Simulation summary

An O atom (bonded to 1 In, 1 Ga and 1 Zn; 3.04 Å from the defect) at an O vacancy (charge +2; the missing O was bonded to 2 In, 1 Ga and 1 Zn; nearest metals Zn at 2.2 Å, In at 2.3 Å, In at 2.3 Å, Ga at 2.9 Å and Ga at 3.2 Å) in a-InGaZnO (In:Ga:Zn = 1:3:2) was studied in LAK on r²SCAN geometries (remark: such values missed their lab check; a learned potential made the glass), where its quadrupole coupling C_Q of ¹⁷O equals 3.64 MHz.
wurtzite GaN with Be on 4.17% of the cation sites and Ge on 4.17% of the cation sites (stress-free, one quasi-random Ga44Be2Ge2N48 cell, lowest unconstrained path found for polarization reversal in 48 formula units) was studied in HSE06 on r²SCAN+rVV10 geometries (remark: not checked against measurements), where its switching barrier equals 109.6 meV per formula unit.
the MoSi₂(110) surface step MoCl₄(a) → MoCl₃(a) + Cl(a) (tetragonal phase, Mo/Si-terminated) was studied in RPBE//rev-vdW-DF2 (remark: this method puts whole depositions too far uphill), where its reaction energy (each species adsorbed separately) equals 0.20 eV.
A Si atom (in C8H20N2Si; bonded to 2 N, and to O and Ru of the surface) of reacted SiH2(NHtBu)2 (split into C8H20N2Si (on O and Ru) and 2 × H (on Ru)) on Ru(0001) slab with an ordered (2×2) overlayer of O adatoms in threefold hcp positions (¼ monolayer) (θ = 0.57 nm⁻²) was studied in r²SCAN+rVV10 (remark: other products may be lower), where its shortest bond length Si-N equals 1.71 Å, its longest bond length Si-N equals 1.81 Å, its bond length Si-O (to the surface) equals 1.63 Å, its bond length Si-Ru (to the surface) equals 2.48 Å and its height above the adsorbate-free surface's top heavy atom equals 1.0 Å.